Calculated properties

Compound  Symmetry  System  Functional  Work function Φ [eV]
Au$_{3}$InSbBi(001)  P2$_{1}$/m, #11  8.8 Å film  rev-vdW-DF2  4.58